The reaction SiH2* → SiH* + H* (decomposition of an adsorbed fragment; the group's H moves to a surface Ge atom that is bonded to its site) bridging neighbouring atoms of two dimers in one row (Ge and Ge) on otherwise clean Ge(001)-2×1, strained by −3.0% in its plane (2.41 nm² cell) was studied in rev-vdW-DF2//r²SCAN+rVV10 (remark: not checked against measurements; a state with two lone dangling bonds may have a lower, spin-polarized form), where its energy of reaction equals 0.52 eV.
Within RPBE//rev-vdW-DF2, the reaction AlI* → Al* + I* on Al/Cu-terminated θ-CuAl2(101) (remark: this method puts whole depositions too far uphill) is found to have a reaction energy E_rxn, non-interacting separate adsorbates of 0.01 eV.
Within rev-vdW-DF2, the surface reaction SiHCl3(ads) → SiHCl2(ads) + Cl(ads) on Ni/Si-terminated NiSi(111) initially covered with CH2CHCH2 at 1.7 per nm² (1.16 nm² cell) (remark: not checked against measurements) is found to have a reaction energy E_rxn, non-interacting separate adsorbates of -1.49 eV.
The reaction Zn-O + HCl → Zn-Cl + H-O of one molecule with one Zn-O bond in Zn2SiO4 (amorphous) (lowest found in a search over such bonds) was studied in rev-vdW-DF2 on r²SCAN+rVV10 geometries (remark: the same calculation in r2SCAN+rVV10 missed its lab check on reaction energies; a learned potential made the glass; the search is unsure in glasses with a metal; the attacked bond doesn't fully break), where its reaction energy ΔE referenced to the isolated molecule and the bare glass, negative if favorable equals -1.88 eV.